First-principles data

formula; symmetry; case; functional; remark; result
hexagonal vanadium nitride; P-6m2; Ca diffusing by the vacancy mechanism, on V's site, paired with a vacancy of V; RPBE on r2SCAN geometries; "the same calculation in r2SCAN missed its lab check; a structure wasn't relaxed in its final electronic state"; diffusion activation energy at constant vacancy concentration 1.67 eV
gas-phase silylation MoCp2Cl2 + SiH4 → Mo(SiH3)Cp2Cl + HCl; -; -; ωB97X-D3(BJ); -; "reacting Mo-Cl bond length in reactant 1 2.44 Å; Mo–Cl Mayer bond order in the first reactant (reacting bond) 0.91; Hirshfeld charge q_Mo in reactant 1 0.50 e; length of the reacting H–Si bond in the second reactant 1.48 Å; Mayer bond order of the second reactant's reacting hydrogen–silicon bond 0.96"
Ge; Fd-3m; Pt on Ge's site at the 30° Shockley partial, Burgers vector 1/6⟨112⟩, line along ⟨110⟩, glide plane (111), core structure: glide set, with its core atoms paired along the line, one defect per 16.1 Å of line; dielectric-dependent r2SCAN hybrid on r2SCAN geometries; "the same calculation in r2SCAN missed its lab check in Si; an electronic state is unsure"; binding energy to the dislocation (positive = attractive) for a mid-gap Fermi level, charge state -1 at the core and 0 in the bulk 1.00 eV
amorphous Ga-Zn oxide (Ga:Zn = 5:1); -; "O atom (bonded to 2 Ga and 1 Zn; 2.76 Å from the defect) at an O vacancy (charge +2; the missing O was bonded to 3 Ga and 1 Zn; nearest metals Zn at 2.3 Å, Ga at 2.4 Å, Ga at 2.5 Å, Ga at 2.6 Å and Ga at 3.2 Å)"; LAK on r2SCAN geometries; "such values missed their lab check; a learned potential made the glass; includes a lasting rearrangement of the glass"; nuclear quadrupole coupling constant C_Q of ¹⁷O 5.50 MHz